First-principles data

CsBC3ClF9 (P213) was studied in r2SCAN, where its stiffness matrix element C$_{11}$ equals 18.2 GPa, its stiffness matrix element C$_{12}$ equals 5.0 GPa and its stiffness matrix element C$_{44}$ equals 3.9 GPa.
VFeRuGa (F$\bar{4}$3m, cubic) was studied in r2SCAN, where its stiffness matrix element C$_{11}$ equals 338 GPa, its stiffness matrix element C$_{12}$ equals 122 GPa and its stiffness matrix element C$_{44}$ equals 127 GPa.
Within r2SCAN, CuCrHfS$_{4}$ (Cm, monoclinic) is found to have a stiffness matrix element C$_{46}$ of -0.8 GPa.
Within r2SCAN+rVV10, Sb$_{4}$O$_{5}$F$_{2}$ (P2$_{1}$/c, monoclinic) is found to have a stiffness matrix element C$_{11}$ of 20.8 GPa, a stiffness matrix element C$_{12}$ of 7.0 GPa, a stiffness matrix element C$_{13}$ of 18.8 GPa, a stiffness matrix element C$_{22}$ of 50.6 GPa, a stiffness matrix element C$_{23}$ of 25.2 GPa and a stiffness matrix element C$_{33}$ of 109 GPa.
Within r2SCAN, LaGe (Cmcm, orthorhombic) is found to have a stiffness matrix element C$_{44}$ of 41.4 GPa, a stiffness matrix element C$_{55}$ of 59.4 GPa and a stiffness matrix element C$_{66}$ of 42.6 GPa.
Within r2SCAN, Y$_{3}$CBi (Cmmm, orthorhombic) is found to have a stiffness matrix element C$_{11}$ of 134 GPa, a stiffness matrix element C$_{12}$ of 30.5 GPa, a stiffness matrix element C$_{13}$ of 31.8 GPa, a stiffness matrix element C$_{22}$ of 155 GPa, a stiffness matrix element C$_{23}$ of 28.2 GPa and a stiffness matrix element C$_{33}$ of 169 GPa.
Sr$_{2}$GeSe$_{2}$S$_{2}$ (Ama2, orthorhombic) was studied in r2SCAN+rVV10, where its stiffness matrix element C$_{11}$ equals 68.2 GPa, its stiffness matrix element C$_{12}$ equals 20.9 GPa, its stiffness matrix element C$_{13}$ equals 32.9 GPa, its stiffness matrix element C$_{22}$ equals 57.6 GPa, its stiffness matrix element C$_{23}$ equals 23.9 GPa and its stiffness matrix element C$_{33}$ equals 82.5 GPa.
MnNi6Al5 (Cmmm) was studied in r2SCAN, where its stiffness matrix element C$_{11}$ equals 318 GPa, its stiffness matrix element C$_{12}$ equals 51.3 GPa, its stiffness matrix element C$_{13}$ equals 148 GPa, its stiffness matrix element C$_{22}$ equals 316 GPa, its stiffness matrix element C$_{23}$ equals 146 GPa and its stiffness matrix element C$_{33}$ equals 223 GPa.
Within r2SCAN, Y$_{4}$Ni$_{3}$Ga (Pmm2, orthorhombic) is found to have a stiffness matrix element C$_{11}$ of 94.4 GPa, a stiffness matrix element C$_{12}$ of 66.1 GPa, a stiffness matrix element C$_{13}$ of 58.7 GPa, a stiffness matrix element C$_{22}$ of 110 GPa, a stiffness matrix element C$_{23}$ of 68.7 GPa and a stiffness matrix element C$_{33}$ of 99.1 GPa.
Within r2SCAN, Sc$_{4}$PN$_{2}$ (Cmcm, orthorhombic) is found to have a stiffness matrix element C$_{44}$ of 92.5 GPa, a stiffness matrix element C$_{55}$ of 110 GPa and a stiffness matrix element C$_{66}$ of 113 GPa.
Within r2SCAN, Sc3Co2Ga4 (C2/m) is found to have a stiffness matrix element C$_{46}$ of 1.2 GPa.
CaMgPtGa (C2/m, monoclinic) was studied in r2SCAN, where its stiffness matrix element C$_{11}$ equals 79.8 GPa, its stiffness matrix element C$_{12}$ equals 46.2 GPa, its stiffness matrix element C$_{13}$ equals 29.0 GPa, its stiffness matrix element C$_{22}$ equals 98.0 GPa, its stiffness matrix element C$_{23}$ equals 67.6 GPa and its stiffness matrix element C$_{33}$ equals 91.7 GPa.
Y$_{2}$Ga$_{2}$Se (R$\bar{3}$m, rhombohedral) was studied in r2SCAN, where its stiffness matrix element C$_{11}$ equals 174 GPa, its stiffness matrix element C$_{12}$ equals 41.1 GPa, its stiffness matrix element C$_{13}$ equals 41.1 GPa, its stiffness matrix element C$_{33}$ equals 112 GPa, its stiffness matrix element C$_{44}$ equals 59.0 GPa and its stiffness matrix element C$_{14}$ equals -18.5 GPa.
Si$_{2}$TeSe$_{3}$ (Cm, monoclinic) was studied in r2SCAN+rVV10, where its stiffness matrix element C$_{46}$ equals 3.2 GPa.
CaSn$_{2}$O$_{4}$ (Imma, orthorhombic) was studied in r2SCAN, where its stiffness matrix element C$_{11}$ equals 206 GPa, its stiffness matrix element C$_{12}$ equals 50.0 GPa, its stiffness matrix element C$_{13}$ equals 38.0 GPa, its stiffness matrix element C$_{22}$ equals 122 GPa, its stiffness matrix element C$_{23}$ equals 49.7 GPa and its stiffness matrix element C$_{33}$ equals 109 GPa.
CoSi2 (Cmce) was studied in r2SCAN, where its stiffness matrix element C$_{44}$ equals 115 GPa, its stiffness matrix element C$_{55}$ equals 136 GPa and its stiffness matrix element C$_{66}$ equals 137 GPa.